r2SCAN on r2SCAN+rVV10 geometries predicts that a C atom (bonded to 2 H, C and Zn) of intact adsorbed ZnEt2 on clean amorphous Al2O3 surface (coverage = 0.90/nm2) (remark: one small patch, and a learned potential made the glass; at best metastable, as a reacted form is lower; a bond of the surface opens) has a Bader atomic charge q(C) in the electronic ground state of -0.31 e, a Bader charge on C in the core-hole state, including the charge of the hole of -1.15 e and a number of electrons gained by the adsorbate on core-hole formation from Bader analysis, which overestimates the charge transfer of 0.13.
r2SCAN on r2SCAN+rVV10 geometries predicts that a C atom (in a molecule with no bond to the surface; bonded to 2 O and C) of intact adsorbed EtCOOH on (101)-oriented α-cristobalite SiO2 with surface concentrations of 2.4 × 10¹⁴ OSi(CH3)3/cm² and 2.4 × 10¹⁴ OH/cm² (coverage = 0.61/nm2) (remark: one of several forms of this termination; at best metastable, as a reacted form is lower) has a Bader atomic charge q(C) in the electronic ground state of 1.61 e.